First-principles data

r2SCAN meta-GGA gives Fe4NiGe2 in #166 a unscreened plasma energy of free electrons of 5.72 eV, a least unscreened plasma energy over polarisations of 4.95 eV, a lowest plasmon of 19.19 eV, a plasmonic quality −ε1/ε2 at 633 nm of 0.10, a sunlight absorbed by an opaque piece of 40 % and a daylight through a 10 nm film of 25 %. r2SCAN meta-GGA gives SrIn6Sn2 in #123 a unscreened plasma energy of free electrons of 5.22 eV, a least unscreened plasma energy over polarisations of 5.08 eV, a lowest plasmon of 11.26 eV, a plasmonic quality −ε1/ε2 at 633 nm of 1.0, a sunlight absorbed by an opaque piece of 22 % and a daylight through a 10 nm film of 15 %. r2SCAN meta-GGA predicts that MgPdAl in #62 has a unscreened plasma energy of free electrons of 5.69 eV, a least unscreened plasma energy over polarisations of 4.84 eV, a lowest plasmon of 15.59 eV, a plasmonic quality −ε1/ε2 at 633 nm of 0.97, a sunlight absorbed by an opaque piece of 28 % and a daylight through a 10 nm film of 32 %. r2SCAN meta-GGA gives BaAu2AlGe in #129 a unscreened plasma energy of free electrons of 4.57 eV, a least unscreened plasma energy over polarisations of 4.28 eV, a lowest plasmon of 11.66 eV, a sunlight absorbed by an opaque piece of 41 %, a daylight through a 10 nm film of 28 % and a width of hyperbolic range of 0.00 eV. r2SCAN meta-GGA gives Y2Rh2Cu15 in #166 a unscreened plasma energy of free electrons of 3.69 eV, a least unscreened plasma energy over polarisations of 3.53 eV, a lowest plasmon of 11.58 eV, a plasmonic quality −ε1/ε2 at 633 nm of 0.58, a sunlight absorbed by an opaque piece of 31 % and a daylight through a 10 nm film of 23 %. r2SCAN meta-GGA predicts that Sr3In2 in #15 has a unscreened plasma energy of free electrons of 2.25 eV, a least unscreened plasma energy over polarisations of 2.07 eV, a lowest plasmon of 9.99 eV, a plasmonic quality −ε1/ε2 at 633 nm of 0.50, a sunlight absorbed by an opaque piece of 44 % and a daylight through a 10 nm film of 42 %. r2SCAN meta-GGA gives Hf3Se in #63 a unscreened plasma energy of free electrons of 3.00 eV, a least unscreened plasma energy over polarisations of 2.56 eV, a lowest plasmon of 19.44 eV, a sunlight absorbed by an opaque piece of 45 %, a daylight through a 10 nm film of 18 % and a width of hyperbolic range of 0.00 eV. r2SCAN meta-GGA predicts that Mg2CuIn2 in Ibam has a unscreened plasma energy of free electrons of 6.34 eV, a least unscreened plasma energy over polarisations of 5.63 eV, a lowest plasmon of 11.31 eV, a plasmonic quality −ε1/ε2 at 633 nm of 1.7, a sunlight absorbed by an opaque piece of 15 % and a daylight through a 10 nm film of 19 %.